bismuth tungstate (Aea2, No. 41) was studied in r²SCAN, where its calculated band gap Eg equals 2.5 eV.

Within HSE06, 9R perovskite barium metasilicate is found to have a calculated band gap Eg of 5.3 eV.

PdTeBr8 (C2/m, No. 12) was studied in HSE06, where its calculated band gap Eg equals 1.4 eV.

lithium orthoplumbate (Cmcm, No. 63) was studied in HSE06, where its calculated band gap Eg equals 3.0 eV.